Simulation summary

Within DFT-PBEsol, the (100) surface of GaNi₂V (space group I4/mmm) (d_slab = 7.8 Å) is found to have an average nearest-neighbour interatomic distance of 2.391 Å, a film thickness (nucleus to nucleus) of 6.049 Å and a shortest interatomic distance d_min of 2.360 Å. The (110) surface of CdMgSSe (space group P4/mmm) (d_slab = 10.9 Å) was studied in hybrid DFT (HSE06), where its average nearest-neighbour interatomic distance equals 2.634 Å, its film thickness (nucleus to nucleus) equals 8.778 Å and its shortest interatomic distance d_min equals 2.479 Å. The (100) surface of La₂NBi (space group P4/nmm) (d_slab = 9.5 Å) was studied in DFT (r2SCAN), where its average nearest-neighbour interatomic distance equals 2.530 Å, its film thickness (nucleus to nucleus) equals 7.495 Å and its shortest interatomic distance d_min equals 2.194 Å. Within hybrid DFT (HSE06), the (010) surface of In2Al2AsSb3 (space group P1) (4.4 Å film) is found to have an average nearest-neighbour interatomic distance of 2.571 Å, a film thickness (nucleus to nucleus) of 3.091 Å and a shortest interatomic distance d_min of 2.395 Å. Within hybrid DFT (HSE06), the (100) surface of Ga₂InP₃ (space group C2) (d_slab = 17.7 Å) is found to have an average nearest-neighbour interatomic distance of 2.385 Å, a film thickness (nucleus to nucleus) of 16.22 Å and a shortest interatomic distance d_min of 2.309 Å. Within HSE06+D3, an isolated sheet of MoWS₂Te₂ (space group P2/m) (2 ML) is found to have an average nearest-neighbour interatomic distance of 2.496 Å, a thickness d from the bottommost to the topmost atom of 10.27 Å and an average spacing between neighboring layers of 7.047 Å. The (11-20) surface of Si4CGe3 (space group P3m1) (5.5 Å film) was studied in DFT (r2SCAN), where its average nearest-neighbour interatomic distance equals 2.193 Å, its film thickness (nucleus to nucleus) equals 4.661 Å and its shortest interatomic distance d_min equals 1.701 Å. Within DFT (r2SCAN), the (010) surface of Nb₂AsP (space group Imm2) (d_slab = 5.1 Å) is found to have an average nearest-neighbour interatomic distance of 2.498 Å, a film thickness (nucleus to nucleus) of 3.346 Å and a shortest interatomic distance d_min of 2.355 Å. The (11-20) surface of SrCuGe (space group P-6m2) (6.2 Å film) was studied in DFT (r2SCAN), where its average nearest-neighbour interatomic distance equals 2.615 Å, its film thickness (nucleus to nucleus) equals 4.098 Å and its shortest interatomic distance d_min equals 2.308 Å. Within DFT (r2SCAN), the (100) surface of Mo₄W₂Nb (space group I4mm) (d_slab = 6.3 Å) (remark: doubtful: the cells may differ in a second way, such as a distortion that only some of them made, so their differences needn't come from the stated change) is found to have an average nearest-neighbour interatomic distance of 2.542 Å, a film thickness (nucleus to nucleus) of 5.011 Å and a shortest interatomic distance d_min of 2.473 Å. Within DFT-PBEsol, a (10-10)-oriented film of AuCaSb (roughly 8 Å in thickness, outermost Au sites occupied by In) is found to have an average nearest-neighbour interatomic distance of 2.935 Å, a thickness d from the bottommost to the topmost atom of 7.816 Å and a distance from a substituted site to the nearest host atom in the film of 3.088 Å. Within hybrid DFT (HSE06), the (101) surface of Pb₂SSe (space group P4/nmm) (d_slab = 12.3 Å) is found to have an average nearest-neighbour interatomic distance of 2.795 Å, a film thickness (nucleus to nucleus) of 11.35 Å and a shortest interatomic distance d_min of 2.626 Å. Within DFT (r2SCAN), the (11-20) surface of PdBaP (space group P-6m2) (d_slab = 10.4 Å) is found to have an average nearest-neighbour interatomic distance of 2.654 Å, a film thickness (nucleus to nucleus) of 8.709 Å and a shortest interatomic distance d_min of 2.310 Å. The (101) surface of Sc₃GeN (space group P4/mbm) (d_slab = 3.5 Å) was studied in DFT (r2SCAN), where its average nearest-neighbour interatomic distance equals 2.128 Å, its film thickness (nucleus to nucleus) equals 3.508 Å and its shortest interatomic distance d_min equals 1.934 Å. Within DFT (r2SCAN), the (110) surface of Ti3Cu2Ga (space group P4/mmm) (5.9 Å film) is found to have an average nearest-neighbour interatomic distance of 2.626 Å, a film thickness (nucleus to nucleus) of 4.187 Å and a shortest interatomic distance d_min of 2.506 Å. The (11-20) surface of RbMnVCl6 (space group P312) (12.6 Å film) was studied in DFT (r2SCAN), where its average nearest-neighbour interatomic distance equals 2.454 Å, its film thickness (nucleus to nucleus) equals 12.05 Å and its shortest interatomic distance d_min equals 2.206 Å. Within DFT (r2SCAN), the (100) surface of PtRh₂Ru (space group I-4m2) (d_slab = 3.8 Å) is found to have an average nearest-neighbour interatomic distance of 2.545 Å, a film thickness (nucleus to nucleus) of 2.087 Å and a shortest interatomic distance d_min of 2.512 Å. The (11-20) surface of Ni₂BaGe (space group R-3m) (d_slab = 4.1 Å) was studied in DFT (r2SCAN), where its average nearest-neighbour interatomic distance equals 2.488 Å, its film thickness (nucleus to nucleus) equals 2.587 Å and its shortest interatomic distance d_min equals 2.292 Å. The (010) surface of Ni₅Ir (space group Cm) (d_slab = 6.4 Å) was studied in DFT-PBEsol, where its average nearest-neighbour interatomic distance equals 2.397 Å, its film thickness (nucleus to nucleus) equals 5.036 Å and its shortest interatomic distance d_min equals 2.363 Å. Within DFT-PBEsol, the (001) surface of Al₈Co₂Fe (space group Immm) (d_slab = 5.3 Å) (remark: not the ground state) is found to have an average nearest-neighbour interatomic distance of 2.424 Å, a film thickness (nucleus to nucleus) of 3.905 Å and a shortest interatomic distance d_min of 2.357 Å. The (100) surface of GaMgAs (space group C2) (d_slab = 7.4 Å) was studied in hybrid DFT (HSE06), where its average nearest-neighbour interatomic distance equals 2.522 Å, its film thickness (nucleus to nucleus) equals 6.311 Å and its shortest interatomic distance d_min equals 2.456 Å. Within hybrid DFT (HSE06), the (100) surface of NaBGeO4 (space group I-4) (7.2 Å film) is found to have an average nearest-neighbour interatomic distance of 1.631 Å, a film thickness (nucleus to nucleus) of 5.466 Å and a shortest interatomic distance d_min of 1.370 Å. Within DFT (r2SCAN), the (10-11) surface of Sn₃Pt₂ (space group R-3c) (d_slab = 11.1 Å) is found to have an average nearest-neighbour interatomic distance of 2.622 Å, a film thickness (nucleus to nucleus) of 9.690 Å and a shortest interatomic distance d_min of 2.599 Å. A (100) film of ScIn4N5 (about 7 Å thick ({310} on the underlying cubic axes), with Y for the outermost In) was studied in DFT-PBEsol, where its average nearest-neighbour interatomic distance equals 2.174 Å, its thickness d from the bottommost to the topmost atom equals 7.758 Å and its distance from a substituted site to the nearest host atom in the film equals 2.250 Å. The (100) surface of Sn₅SSe₄ (space group I4/mmm) (d_slab = 8.4 Å) was studied in DFT (r2SCAN), where its average nearest-neighbour interatomic distance equals 2.733 Å, its film thickness (nucleus to nucleus) equals 8.464 Å and its shortest interatomic distance d_min equals 2.634 Å. Within DFT (r2SCAN), the (11-20) surface of IrB₃ (space group P6₃/mmc) (d_slab = 5.8 Å) is found to have an average nearest-neighbour interatomic distance of 1.800 Å, a film thickness (nucleus to nucleus) of 4.461 Å and a shortest interatomic distance d_min of 1.621 Å. Within r2SCAN+D3(BJ), an isolated sheet of W₂S₃Te (space group C2/m) (1-layer) is found to have an average nearest-neighbour interatomic distance of 2.455 Å, a thickness d from the bottommost to the topmost atom of 3.498 Å, a unit-cell parameter a of 3.261 Å and a unit-cell edge length b of 5.609 Å. Within hybrid DFT (HSE06), the (100) surface of Cd₃BeS₄ (space group I-42m) (d_slab = 5.6 Å) is found to have an average nearest-neighbour interatomic distance of 2.218 Å, a film thickness (nucleus to nucleus) of 5.357 Å and a shortest interatomic distance d_min of 2.021 Å. The (100) surface of Zn₆S₅Se (space group C2) (d_slab = 17.2 Å) was studied in hybrid DFT (HSE06), where its average nearest-neighbour interatomic distance equals 2.328 Å, its film thickness (nucleus to nucleus) equals 15.72 Å and its shortest interatomic distance d_min equals 2.265 Å. The (110) surface of Ti5Co4Cu (space group P4/mmm) (4.1 Å film) was studied in DFT (r2SCAN) (remark: doubtful), where its average nearest-neighbour interatomic distance equals 2.373 Å, its film thickness (nucleus to nucleus) equals 2.182 Å and its shortest interatomic distance d_min equals 2.324 Å. Within DFT (r2SCAN), the (100) surface of LaCuAuGe2 (space group I-4m2) (6.4 Å film) is found to have an average nearest-neighbour interatomic distance of 2.648 Å, a film thickness (nucleus to nucleus) of 4.824 Å and a shortest interatomic distance d_min of 2.471 Å. The (001) surface of SmRhO3 (space group Pnma) (8.0 Å film) was studied in DFT-PBEsol, where its average nearest-neighbour interatomic distance equals 2.056 Å, its film thickness (nucleus to nucleus) equals 6.985 Å and its shortest interatomic distance d_min equals 1.970 Å.